First-principles data

Within PBE0-D3(BJ)//ωB97X-D3(BJ), the gas-phase dissociative ionization e⁻ + Zr(NCO)(NMe2)3 → Zr(NCO)(NMe2)2 + NMe2⁺ (rearranged) + 2 e⁻ (remark: not checked against measurements) is found to have a 0 K thermochemical threshold energy of 9.59 eV.
Within CCSD(T)//ωB97X-D3(BJ), the gas-phase dissociative ionization e⁻ + SbCl2(NEtMe) → SbCl(NEtMe) + Cl⁺ + 2 e⁻ (remark: not checked against measurements) is found to have a 0 K thermochemical threshold energy of 16.41 eV.
Within B2GP-PLYP-D3(BJ)//ωB97X-D3(BJ), the gas-phase dissociative ionization e⁻ + S(OH)(OtBu) → S(OH) + OtBu⁺ (rearranged) + 2 e⁻ (remark: not checked against measurements) is found to have a 0 K thermochemical threshold energy of 8.60 eV.
Within B2GP-PLYP-D3(BJ)//ωB97X-D3(BJ), the gas-phase ion-pair formation e⁻ + Mg(OH)(hfac) → Mg(hfac)⁺ + OH⁻ + e⁻ (hfac: hexafluoroacetylacetonato) (remark: not checked against measurements) is found to have a 0 K thermochemical threshold energy of 9.84 eV.
Within B2GP-PLYP-D3(BJ)//ωB97X-D3(BJ), the gas-phase dissociative ionization e⁻ + YCp2Br → YCp2 + Br⁺ + 2 e⁻ (remark: not checked against measurements) is found to have a 0 K thermochemical threshold energy of 16.67 eV.
the fragmentation of gaseous VCl3(NiPr2) into VCl3 and NiPr2⁻ upon electron capture was studied in PBE0-D3(BJ)//ωB97X-D3(BJ) (remark: not checked against measurements), where its 0 K thermochemical threshold energy equals 2.11 eV.
the gas-phase dissociative electron attachment e⁻ + TiCl2(NEtMe) → TiCl(NEtMe) + Cl⁻ was studied in CCSD(T)//ωB97X-D3(BJ) (remark: not checked against measurements), where its 0 K thermochemical threshold energy equals 1.48 eV.
Within B2GP-PLYP-D3(BJ)//ωB97X-D3(BJ), the gas-phase dissociative ionization e⁻ + PMe2(OiPr) → PMe2⁺ + OiPr + 2 e⁻ (remark: not checked against measurements) is found to have a 0 K thermochemical threshold energy of 11.58 eV.